{"formula": "WMo", "sg": "Fd-3m", "case": "(111) surface, 10.9 Å film", "xc": "HSE", "remark": "doubtful: it includes the strain energy of another functional's geometry", "surface energy σ [J m-2]": 3.83}
{"formula": "Sc4NiCu3", "sg": "P4/mmm", "case": "(110) surface, 9.0 Å film", "xc": "r²SCAN", "surface energy σ [J m-2]": 1.38}
{"formula": "Cu2HfS3(110) surface", "sg": "C2/m, No. 12", "case": "3.6 Å slab", "xc": "GGA-PBEsol", "surface energy σ [J m-2]": 0.52}
{"formula": "Mg3Sc4Cu(110) surface", "sg": "P4/mmm, No. 123", "case": "9.2 Å slab", "xc": "GGA-PBEsol", "surface energy σ [J m-2]": 1.21}
{"formula": "Nb2W2Mo", "sg": "Fmm2", "case": "(110) surface, 9.1 Å film", "xc": "PET-OMat-S (machine-learned potential)", "surface energy σ [J m-2]": 2.85}
{"formula": "Au9Sn", "sg": "C2/m", "case": "(010) surface, 8.3 Å film", "xc": "GGA-PBEsol", "surface energy σ [J m-2]": 1.05}
{"formula": "KPtF6(11-20) surface", "sg": "R-3m, No. 166", "case": "3.8 Å slab", "xc": "r²SCAN", "surface energy σ [J m-2]": 0.13}
{"formula": "Sc5ZrRh6(010) surface", "sg": "Cmmm, No. 65", "case": "20.2 Å slab", "xc": "r2SCAN+rVV10", "surface energy σ [J m-2]": 1.92}
{"formula": "RhCu4Zn5(101) surface", "sg": "P4/mmm, No. 123", "case": "5.8 Å slab", "xc": "HSE", "remark": "doubtful: it includes the strain energy of another functional's geometry", "surface energy σ [J m-2]": 1.50}
{"formula": "Pd3AuSn(001) surface", "sg": "C2/c, No. 15", "case": "4.6 Å slab", "xc": "GGA-PBEsol", "surface energy σ [J m-2]": 1.22}
{"formula": "MgCu2In(110) surface", "sg": "Fm-3m, No. 225", "case": "8.9 Å slab", "xc": "HSE", "remark": "doubtful: it includes the strain energy of another functional's geometry", "surface energy σ [J m-2]": 0.89}
{"formula": "SrAg2GeSi(100) surface", "sg": "I4mm, No. 107", "case": "6.6 Å slab", "xc": "LDA", "remark": "doubtful: it includes the strain energy of another functional's geometry", "surface energy σ [J m-2]": 1.12}